compound & space group & system & method & result \\
\hline
Cu & Fm-3m & brittle cleavage along a (111) sheet of Mn solutes occupying Cu lattice sites, 1 Mn per 4 primitive in-plane unit cells (planar density 4.52 × 10¹⁴ cm⁻²), electrically neutral cell, fracture plane between layers initially 2.06 Å apart & r2SCAN meta-GGA & traction (at a rigid opening of 0.25 Å) 17.9 GPa; traction (at a rigid opening of 0.45 Å) 21.4 GPa; traction (at a rigid opening of 0.49 Å) 21.6 GPa; traction (at a rigid opening of 0.65 Å) 20.6 GPa; traction (at a rigid opening of 0.9 Å) 17.3 GPa; traction (at a rigid opening of 1.4 Å) 10.4 GPa \\
Al & Fm-3m & brittle cleavage along a (111) sheet of Ag solutes occupying Al lattice sites, 1 Ag per 4 primitive in-plane unit cells (planar density 3.63 × 10¹⁴ cm⁻²), electrically neutral cell, fracture plane between layers initially 2.30 Å apart & r2SCAN meta-GGA & traction (at a rigid opening of 0.25 Å) 10.1 GPa; traction (at a rigid opening of 0.45 Å) 12.2 GPa; traction (at a rigid opening of 0.65 Å) 11.5 GPa; traction (at a rigid opening of 0.9 Å) 9.21 GPa; traction (at a rigid opening of 1.4 Å) 5.28 GPa; traction (at a rigid opening of 2.2 Å) 2.24 GPa \\